Calculated properties

monoclinic K2Pb2Se3 (space group #12) | TM | formation energy: -0.76 eV per atom
HfPdAgGa (space group F-43m) | LAK | formation energy: -0.28 eV per atom
WMo3 (space group Cmmm) | PET-MAD-S 1.6 (machine-learned potential) | formation energy: 0.00 eV per atom
rhombohedral In2Ga3AsBi4 (space group #160) | HSE06 hybrid DFT | formation energy: -0.05 eV per atom
monoclinic PtMnTe4 (space group #10) | HSE06 hybrid DFT (remark: not the ground state; doubtful: it includes the strain energy of another functional's geometry) | formation energy: -0.40 eV per atom
orthorhombic Ta3Ti2W (space group #65) | PET-MAD-S 1.6 (machine-learned potential) | formation energy: 0.00 eV per atom
orthorhombic LaNiAl2 (space group #63) | DFT (PBEsol) | formation energy: -0.57 eV per atom
tetragonal Li3AgBr2 (space group #139) | HSE06 hybrid DFT | formation energy: -1.03 eV per atom
monoclinic Ge2BiInTe5 (space group #8) | r2SCAN meta-GGA | formation energy: -0.14 eV per atom
cubic CaHfF6 | r2SCAN+rVV10+SOC | formation energy: -4.14 eV per atom
tetragonal LuAg2GaS4 (space group #82) | SCAN (remark: doubtful: it includes the strain energy of another functional's geometry) | formation energy: -0.95 eV per atom
monoclinic PbCdSn2Se4 (space group #10) | BEEF-vdW | formation energy: -0.48 eV per atom